Pca2₁ Hf0.5Zr0.5O2 with 6.25% Ge on the cation sites, (001) film at +2% biaxial strain, one quasi-random Hf15Zr15Ge2O64 cell, single domain, axis 1 the long one and 3 along the polarization as counted from fluorite by r2SCAN+rVV10 (remark: not checked against measurements) → elastic constant C44 79 GPa, elastic constant C55 31 GPa, elastic constant C66 78 GPa